* layered hexagonal (held flat) AlN with Ca on 16.7% of the cation sites and Ti on 16.7% of the cation sites, clamped to the wurtzite phase's (0001) plane at 0% biaxial strain, one quasi-random Al32Ca8Ti8N48 cell: LDA (remark: the same calculation in HSE06 missed its lab check) calculated Eg (counting any defect levels) 0.46 eV
* Zn₂SnO₄ (P₄₁₂₂):Ge_Zn 12.5%, 3.1×10²¹ cm⁻³, periodic array of neutral dopants, site beside 4 O, at the undoped r2SCAN lattice, site symmetry 2: r²SCAN (remark: not checked against measurements; another form is close in energy, and other methods may prefer it) relative c-axis expansion expected on cell optimization 1.180 %, lattice strain ε⊥c for an unconstrained cell 0.700 %, dopant lattice expansion coefficient β = (Δa/a)/N 2.79 Å3, calculated energy gap change attributable purely to doping-induced lattice strain -0.117 eV
* amorphous Ga-Zn oxide (Ga:Zn = 2:1), O atom (bonded to 2 Ga and 1 Zn; 3.71 Å from the defect) at interstitial H (charge +1; as a hydroxyl; nearest metals Ga at 2.3 Å, Zn at 2.6 Å, Zn at 2.6 Å, Ga at 3.0 Å and Zn at 3.3 Å): HSE06 on r2SCAN geometries (remark: such values missed their lab check; a learned potential made the glass) ¹⁷O quadrupole coupling constant (C_Q) 4.65 MHz
* added oxygen atom in amorphous W₂N, in one cell, at the highest saddle of the easiest endless path, with nearby atoms W 1.94, W 1.97, W 1.99 Å away, without zero-point energy: PBEsol on rescaled r2SCAN geometries (remark: not checked against measurements; the glass itself settled at a site, which makes this unsure; a cell of the glass isn't fully settled; the settled glass's own saddles weren't calculated, which makes the barrier unsure; a most stable site has a host atom moved to another place, and a lower one may have been missed; for H in metallic glasses such barriers are mostly above the measured ones; a learned potential made the glass) diffusivity activation energy (Ea) 3.26 eV
* reaction Co(CH3C(O)CHC(CH2)O)(acac)2* → Co(acac)2* + CH3C(O)CHC(CH2)O* on Al/Co-terminated CoAl(110), acac: acetylacetonate: optB88-vdW//rev-vdW-DF2 (remark: this method puts whole depositions too far uphill; close to its periodic image, so may depend on the cell's size; the program warned about an electronic state) ΔEr (each adsorbed species calculated separately) -1.00 eV
* the gas-phase dissociative ionization e⁻ + SeMePh → SeMe⁺ + Ph + 2 e⁻: r2SCAN-D4//ωB97X-D3(BJ) (remark: not checked against measurements) thermochemical threshold at 0 K 11.79 eV
* GaF₃ (bulk) in R-3c, etch reaction GaF3(s) + 3 Htfac(g) → Ga(tfac)3(g) + 3 HF(g) (tfac = trifluoroacetylacetonate): rev-vdW-DF2//r2SCAN+rVV10 (remark: only r2SCAN+rVV10 has a lab check's verdict) overall reaction energy per removed atom 1.20 eV
* N* on Cu(111), the most weakly bound atom of an adsorbed layer of 9.9 N atoms/nm² (5 per cell), with the others left on the surface, most stable site: rev-vdW-DF2 (remark: the layer reconstructs the surface, and other reconstructions may be lower; metastable, as a structure with two adatoms bonded lies lower) signed vertical distance of N above the clean slab's top atoms 1.11 Å, nearest-neighbor N–Cu distance 1.80 Å, distance from N to its nearest N neighbor in the adlayer 2.88 Å, Bader net atomic charge Q(N) -0.72 e
* Si(001)-(2×1):Cl surface (termination intact outside the sites involved), band of the symmetric Si-Cl stretch of Cl bonded to Si (mixed with the Si-Si stretch of SiH bonded to two Cl and Si; one mode per cell) at the reacting site after the step SiHCl3(g) → SiHCl2* + Cl* (at the two atoms of one dimer (bare Si and bare Si)), 2.4 nm² cell: rev-vdW-DF2 (remark: the product may have lower forms) harmonic vibrational frequency 527 cm-1
* Mo2C in Pbcn, Cl trapped at a vacancy of Mo, Cl next to 3 Mo and 4 C, host C displaced off the lattice sites, including the vacancy's formation, Cl taken from HCl with release of H2, removed Mo referred to the pure element: PBEsol on rescaled r2SCAN geometries (remark: not checked against measurements) dissolution energy neglecting zero-point vibrations 4.49 eV, energy of dissolution (r2SCAN ZPVE included) 4.50 eV
* abstraction SiCl(CH₃)₃(g) + GeH₃(g) → Si(CH₃)₃(g) + GeH₃Cl(g): ωB97M-V//ωB97X-D3(BJ) ΔH_rxn at 298 K 95.4 kJ/mol, reaction free energy ΔG at 100 °C and 1 bar 92.2 kJ/mol, reaction free energy ΔG at 200 °C and 1 bar 91.4 kJ/mol, reaction free energy ΔG at 300 °C and 1 bar 90.7 kJ/mol, reaction free energy ΔG at 400 °C and 1 bar 90.1 kJ/mol
* FeAl in Pm-3m, (211) surface, 16.2 Å slab, relaxed in the 1×1 cell, a cut that shares one atomic plane's atoms between the two sides, with Al outermost on one side and Fe on the other: r²SCAN (remark: a lower, probably false magnetic state was set aside) work function (on the side cut with Al outermost) 3.91 eV, work function (on the side cut with Fe outermost) 4.39 eV
* cation-codoped polar orthorhombic Hf₀.₅Zr₀.₅O₂ containing Sc (9.38% of cation sites) and P (9.38% of cation sites), stress-free, one quasi-random Hf13Zr13Sc3P3O64 cell, uniform polarization reversal with oxygen crossing the cation planes, through Pbcm: HSE06 on r2SCAN+rVV10 geometries calculated Eg (at the transition state) 5.08 eV
* bare monoclinic HfO2(-111), gain peak (mostly the symmetric C-H stretch of CH3 bonded to Si; the lower in wavenumber of 2 such) in the infrared difference spectrum (after less before, reacting groups only, field normal to the surface, 20 cm-1 line width) of the step SiMe3Cl → SiMe3* + Cl*, 1.3 nm² cell: r2SCAN+rVV10 (remark: such values missed their lab check in r2SCAN+rVV10; the product may have lower forms) harmonic vibrational frequency 2960 cm-1
* β-Si₃N₄(0001) functionalized with 6.0 NH₂ and 6.0 NH per square nanometer, reaction N-H* + In(acac)3 → N-In(acac)2* + Hacac (first ligand exchange), 1.50 nm² cell: rev-vdW-DF2//r2SCAN+rVV10 (remark: r2SCAN+rVV10 missed its lab check on barriers; a higher saddle may lie on the way; no saddle was found) Ea (from the adsorbed state) 1.57 eV, overall ΔE‡ including the desorption step (greatest rise from any state to any that follows it) 1.57 eV
* short-circuited Ni(001)/Hf₀.₅Zr₀.₅O₂(001)/Ni(001) capacitor with the film in the ferroelectric Pca2_1 phase, 10 cation planes thick, ordered alloy, fcc Ni strained to fit the film, abrupt single-domain model, polarization counted from cubic fluorite: r2SCAN+rVV10 (remark: not checked against measurements) zero-field surface-normal polarization of the local structure at mid-thickness (cubic fluorite taken as P = 0) 58.0 μC/cm², electric displacement field at the center of the film 59.0 μC/cm², out-of-plane strain εzz in the middle of the film (vs. bulk at the same in-plane lattice constants) -0.2 %, avg. out-of-plane polar cation–anion offset (bulk) 0.29 Å
* transition state for the gas-phase protolysis reaction MoCl₂F₄ + HCl → MoCl₃F₃ + HF, singlet path: ωB97X-D3(BJ) interatomic distance R(Mo-F) of the cleaving bond 2.09 Å, MBO(Mo–F) for the breaking bond 0.52, interatomic distance R(H-Cl) of the cleaving bond 1.45 Å, MBO(H–Cl) for the breaking bond 0.60, bond-forming Mo···Cl distance 2.72 Å, Mayer bond order between the bond-forming Mo and Cl atoms 0.61
* Si vacancy with added 3 H near the interface of HfO2/SiO2 on Si(001), 3.0 Å into the Si from interface 1, the upper (001) face of Si against SiO2: HISS (remark: one site in one model; a nearby site is lower; a lower state of another sort isn't counted; not checked against measurements) energy required to remove 3 H as free atoms, with the charge staying at +1 9.78 eV, energy required to remove 3 H as free atoms, with the charge staying at 0 9.91 eV, energy required to remove 3 H as free atoms, with the charge staying at -1 9.38 eV, energy released on binding 3 free H atoms, EF = E_VBM of Si 9.78 eV, Eb(3 H), free-atom reference, positive if bound, EF = E_VBM + Eg/2 of Si 9.91 eV, energy released on binding 3 free H atoms, EF = E_CBM of Si 9.38 eV
* Sr-substituted polar orthorhombic Hf₀.₅Zr₀.₅O₂ with Sr on 3.12% of cation sites and 1.56% of the O sites vacant to compensate it, clamped to the polar phase's (111) plane at -2% biaxial strain, in its own lowest orientation, one quasi-random Zr16Hf15SrO63 cell: HSE06 on r2SCAN+rVV10 geometries (remark: not checked against measurements) calculated Eg (counting any defect levels) 5.21 eV
* amorphous In-Zn oxide (In:Zn = 1:3), O atom (bonded to 2 In and 2 Zn at 1.96 to 2.30 Å), defect-free, quenched sample 5: r²SCAN (remark: such values missed their lab check; a learned potential made the glass) ¹⁷O quadrupole coupling constant (C_Q) -1.93 MHz, asymmetry ηQ of the quadrupole coupling tensor 0.55
* sinoite (disilicon dinitride oxide), B replacing O: DD-RSH-CAM (remark: the host's gap may be too wide) (1-/2-) charge transition level above the VBM 6.38 eV, (1-/2-) charge transition level below the CBM 1.74 eV
* InGaZnO₄ quenched into the amorphous state at 3 K ps⁻¹, In atom (neighbours O at 2.17, 2.17, 2.20, 2.23 and 2.34 Å; H at 1.93 Å; nearest metal Ga at 3.05 Å; 1.93 Å from the defect) at an O vacancy holding two H (charge +2; as one H on metal and a hydroxyl; the missing O was bonded to 2 In and 2 Zn; nearest metals In at 2.1 Å, In at 2.1 Å, Zn at 2.2 Å, Zn at 2.5 Å and Ga at 3.4 Å): LAK on r2SCAN geometries (remark: such values missed their lab check, which had only other elements; a learned potential made the glass) ¹¹⁵In NQCC (C_Q) 264 MHz, asymmetry ηQ of the quadrupole coupling tensor 0.01
* 4H-SiC in P63mc, Ti on Si's site next to interstitial N, 4H polytype, charge +2, Cs symmetry, local vibrational mode: the only one, mainly a stretch of C-N: r²SCAN kinetic energy fraction of the mode localized on a C neighbor at 1.26 Å from the defect N 0.55, fraction of the mode's kinetic energy localized on the defect's N atom 0.45, inclination to the c axis of the motion of the nitrogen atom in the defect 61 °
* bare W(110), one impact of a neutral 25 eV Xe atom, incident along the normal, on a line that passes 0.87 Å from W at the top and 0.84 Å from W 2.1 Å below the top, slab at 0 K, at the moment of the greatest force on the projectile: PBEsol on r2SCAN geometries (remark: not checked against measurements; one trajectory, not a mean) potential energy change ΔE_pot from the resting slab and far-off projectile 12.32 eV